First-principles data

formula	space group	system	theory	remark	substitution energy E<sub>sub</sub> [eV]
tetragonal MnFeCo<sub>2</sub>Ni<sub>4</sub>	P4/mmm	Ag substituting for Co (Ag<sub>Co</sub>) (next to 4 Mn and 8 Ni), site fraction 1/8	GGA-PBEsol	-	0.90
trigonal Ta<sub>5</sub>VCN<sub>5</sub>	P3m1	Sn substituting for vanadium (Sn<sub>V</sub>), site fraction 1/4	MACE-MPA-0 (machine-learned potential)	-	4.10
TiAu2	I4/mmm	Al substituting for Au, 1 in 18	MACE-MPA-0 (machine-learned potential)	-	0.48
cubic AuNiBi	F-43m	Ag substituting for Ni (Ag<sub>Ni</sub>), site fraction 1/8	SevenNet-l3i5 (machine-learned potential)	-	0.27
tetragonal SrCu2O2	I41/amd	B on the Cu site, site fraction 1/12	GGA-PBEsol	-	-0.56
cubic HfGe	Fm-3m	Si substituting for Ge (Si<sub>Ge</sub>), site fraction 1/16	r2SCAN+SOC	doubtful: it includes the strain energy of another functional's geometry	0.17
tetragonal Sr<sub>2</sub>AlNbO<sub>6</sub>	I4/m	As substituting for O (As<sub>O</sub>) (site 1 of 2), site fraction 1/24	MACE-MPA-0 (machine-learned potential)	-	8.12
trigonal NbMoSi<sub>2</sub>C<sub>4</sub>	P3m1	Ta substituting for Mo (Ta<sub>Mo</sub>), site fraction 1/4	HSE	-	-1.51